{"compound": "elementary step CH3CH2CH2CH* + * → CH3CH2CH2C* + H* on Co(0001)", "method": "harmonic transition-state theory on r2SCAN+rVV10//rev-vdW-DF2", "remark": "the same calculation in rev-vdW-DF2 missed its lab check on barriers", "log10 kf(200 °C) in s⁻¹": 11.5, "log10 kf(300 °C) in s⁻¹": 11.8, "log10 kf(400 °C) in s⁻¹": 12.1, "base-10 logarithm of the per-site reverse rate constant in s⁻¹ at 300 °C and unit coverages": 7.2}
{"compound": "amorphous SiO2 bearing 4.1 silicon-bound CH3 groups per square nanometer", "system": "C atom (in C11H20O2; bonded to 3 H and C; one of 6 alike) of reacted 2,2,6,6-tetramethyl-3,5-heptanedione (enol) (turned into C12H23O2 (with CH3 from the slab, on Si)), coverage 0.34 per nm²", "method": "PBEsol ΔSCF on r2SCAN+rVV10 geometries", "remark": "not checked against measurements; one small patch, and a learned potential made the glass; other products may be lower", "core-level C 1s binding-energy shift (relative to C bonded to 3 H and C in gaseous Hthd, 1.54 Å from its heavy neighbour) [eV]": -1.12}
{"compound": "adsorbed CH3CH2OH on Rh(111)", "method": "optB88-vdW//rev-vdW-DF2", "remark": "the same calculation in rev-vdW-DF2 missed its lab check", "E_ads (negative if bound) [eV]": -0.81, "energy of formation from CH4(g), H2O(g) and H2(g) [eV]": 0.84}
{"compound": "non-crystalline InGaZnO4", "system": "O atom (bonded to 3 In and 1 Zn; 3.13 Å from the defect) at an O vacancy holding one H (charge -1; as H on metal; the missing O was bonded to 1 In, 1 Ga and 1 Zn; nearest metals In at 1.6 Å, Ga at 1.7 Å, Zn at 2.5 Å, Zn at 2.7 Å and Ga at 3.7 Å)", "method": "r²SCAN", "remark": "not checked against measurements; a learned potential made the glass; metals trap two of the electrons, and in HSE06 such forms are almost never as stable as charge +1; without the cell's charged background, about 0.2 eV higher per unit of positive charge; with the core hole its sign may differ", "O 1s BE shift (initial state only) vs. mean O BE of the defect-free film [eV]": 0.28, "initial-state oxygen 1s core-electron binding energy minus that of the same atom without the defect [eV]": 0.01}
{"compound": "an interstitial O at the 180° domain wall on (010) in polar orthorhombic (Pca21) HfO2", "system": "with the tetragonal pattern reversed and the polar layers in register, which is locally Pbca, charge -2, defect at (0, 0, 0.5) of the non-polar parent's cell, one defect per 53 Å² of wall", "method": "r2SCAN+rVV10", "remark": "not checked against measurements; the defect partly reverses its neighbours; the defect changes its form as the wall passes; uncorrected for its images' field, which can attract the wall", "energy difference between the two domains (absolute value) [eV]": 0.000}
{"compound": "cubic hafnium(III) nitride", "space_group": "Fm-3m", "system": "Mo diffusion via vacancies, on Hf's site, paired with a vacancy of Hf", "method": "r²SCAN", "remark": "this method missed its lab check", "activation energy of diffusion at a fixed vacancy concentration [eV]": 3.97}
{"compound": "amorphous indium gallium zinc oxide with an atomic ratio of In:Ga:Zn = 2:1:2", "system": "O atom (bonded to 2 In and 2 Zn; 2.27 Å from the defect) at an O vacancy holding two H (charge +2; as one H on metal and a hydroxyl; the missing O was bonded to 3 In and 1 Ga; nearest metals Ga at 1.8 Å, In at 2.3 Å, In at 2.5 Å, In at 2.5 Å and Ga at 3.6 Å)", "method": "HSE06 on r2SCAN geometries", "remark": "such values missed their lab check; a learned potential made the glass", "¹⁷O NMR quadrupolar coupling parameter C_Q [MHz]": -2.92}
{"compound": "dissociative ionization of gaseous Nb(O)H2 into Nb(O)H + H⁺ + 2 e⁻ by electron impact", "method": "ωB97M-V//ωB97X-D3(BJ)", "remark": "not checked against measurements", "0 K thermochemical limit for the reaction [eV]": 16.37}
{"compound": "a-InZnO (In:Zn = 1:3)", "system": "In atom (bonded to 6 O; 3.66 Å from the defect) at an O vacancy (charge +2; the missing O was bonded to 4 Zn; nearest metals Zn at 2.4 Å, Zn at 2.5 Å, Zn at 2.6 Å, Zn at 2.6 Å and Zn at 3.3 Å)", "method": "HSE06 on r2SCAN geometries", "remark": "such values missed their lab check, which had only other elements; a learned potential made the glass; includes a lasting rearrangement of the glass", "nuclear quadrupole interaction constant C_Q(¹¹⁵In) [MHz]": -239}
{"compound": "a-Ta2O5 (4.7 OH/nm²)", "system": "tricarbonyl(trimethylenemethane)ruthenium adsorbed on a full inhibitor layer of bis(dimethylamino)dimethylsilane (bound by SiMe2(NMe2)2 + H* → SiC4H12N* + C2H7N; 3.1 per nm²), 1.27 nm² cell", "method": "rev-vdW-DF2//r2SCAN+rVV10", "remark": "not checked against measurements; one patch of a glass that a learned potential made; the slab has a lower form", "adsorption energy for molecular (undissociated) adsorption, negative if favorable [eV]": -0.37}
{"compound": "amorphous indium gallium zinc oxide with an atomic ratio of In:Ga:Zn = 1:4:1", "system": "O atom (bonded to 2 In and 1 Ga; 3.56 Å from the defect) at an O vacancy (charge +2; the missing O was bonded to 2 In and 1 Ga; nearest metals Ga at 2.2 Å, In at 2.5 Å, In at 2.6 Å, Ga at 3.1 Å and In at 3.4 Å)", "method": "HSE06 on r2SCAN geometries", "remark": "such values missed their lab check; a learned potential made the glass", "¹⁷O NMR quadrupolar coupling parameter C_Q [MHz]": 5.21}
{"compound": "amorphous In-Zn oxide (In:Zn = 2:1)", "system": "O atom (bonded to 3 In and 1 Zn; 3.29 Å from the defect) at an O vacancy holding one H (charge -1; as H on metal; the missing O was bonded to 3 In and 1 Zn; nearest metals Zn at 1.8 Å, In at 1.8 Å, In at 2.2 Å, Zn at 2.9 Å and In at 3.2 Å)", "method": "LAK on r2SCAN geometries", "remark": "such values missed their lab check; a learned potential made the glass; it may ionize in a larger cell; metals trap two of the electrons, and in HSE06 such forms are almost never as stable as charge +1", "¹⁷O NMR quadrupolar coupling parameter C_Q [MHz]": -1.03}